Simulation summary

the reaction Al(CH3CH(CH2)CH3)3I* → Al(CH3CH(CH2)CH3)2I* + CH3CH(CH2)CH3* on Al-terminated Al3Ti(110); rev-vdW-DF2 (remark: this method missed its lab check); activation barrier from the adsorbed reactant: 0.94 eV
Pt (Fm-3m); RPBE on rescaled PBEsol geometries (remark: not checked against measurements); bulk ballistic conductance per area at 300 K (along [10-1]): 2.01 ×10¹⁵ S/m²
the reaction SiH3SiH2* → SiH3* + SiH2* on Co/Si-terminated CoSi(100) precovered with 12.8 Si per nm², 1.17 nm² cell; r²SCAN+rVV10//rev-vdW-DF2 (remark: not checked against measurements; the slab's lower magnetic state isn't used); reaction energy (each species adsorbed separately): -0.27 eV
NiAl (Pm-3m), Rh migration by the vacancy mechanism, on Ni's site, paired with a vacancy of Ni; optB86b-vdW on r²SCAN geometries (remark: not checked against measurements; activation energies built on it missed their lab check); migration barrier (in all three dimensions): 2.93 eV; top of the highest hop in which the guest moves (above the lowest guest-vacancy pair): 2.93 eV
unsupported (-111) nanosheet comprising 5 cationic layers of m-Hf0.5Zr0.5O2 (P21/c), Hf and Zr in alternate planes, with 3 NH3 taken up on each face per 44 Å² cell; one-shot HSE06 on r²SCAN+rVV10 orbitals and geometries (remark: not checked against measurements; sensitive to the arrangement of H; the k-mesh can miss a band edge); ionisation energy (face with the higher vacuum level): 5.18 eV; ionisation energy (face with the lower vacuum level): 5.15 eV; electron affinity (face with the higher vacuum level): 0.77 eV; electron affinity (face with the lower vacuum level): 0.75 eV; computed band gap (counting any surface states): 4.41 eV
CNH on Si-terminated NbSi2(10-12); optB88-vdW//rev-vdW-DF2 (remark: the same calculation in rev-vdW-DF2 missed its lab check); formation energy (against CH4(g), NH3(g) and H2(g)): 1.14 eV
baddeleyite (zirconia), interstitial nitrogen, charge 0, spin 1/2, about C1 symmetry, nucleus: Zr with 7 O at 2.08 to 2.32 Å and 1 N at 2.22 Å, 2.22 Å from the atom with the most spin; HSE06 hybrid DFT (remark: this charge is never the stable one; the isotropic part is numerically unsure by about 3 MHz; the isotropic part lacks core polarization); principal ⁹¹Zr hyperfine value (smallest in size): 6.11 MHz; principal ⁹¹Zr hyperfine value (middle in size): 6.68 MHz; principal ⁹¹Zr hyperfine value (largest in size): 6.73 MHz
RhH(PF3)2 on the (111) surface of rhodium; r²SCAN+rVV10//rev-vdW-DF2 (remark: the same calculation in rev-vdW-DF2 missed its lab check; a bond is so stretched that an adsorbate may be little more than its pieces; a ligand is bound by another atom than usual; the slab's lower magnetic state isn't used); formation energy (against Rh(s), HF(g), PH3(g) and H2(g)): -6.25 eV